Calculated properties

| compound | space group | system | method | average outward displacement of the defect's nearest neighbors [Å] | maximum host-atom displacement [Å] |
|---|---|---|---|---|---|
| Pt7Ag5 intermetallic | P2/m, monoclinic | neutral Pt-on-Ag antisite defect (next to 8 Ag and 4 Pt), supercell of 24 atoms | DFT (r2SCAN) | -0.008 | 0.054 |
| TiNi2CuAl2 intermetallic | Amm2, orthorhombic | neutral Cu-on-Ti antisite defect, supercell of 24 atoms | DFT (r2SCAN) | -0.001 | 0.089 |
| Cd3STe2 | P3m1, trigonal | neutral Te vacancy (site 4 of 4), supercell of 48 atoms | DFT (r2SCAN) | -0.347 | 0.633 |
| In5Al intermetallic | Cmmm, orthorhombic | neutral In vacancy (site 1 of 3), supercell of 36 atoms | DFT (r2SCAN) | -0.165 | 0.977 |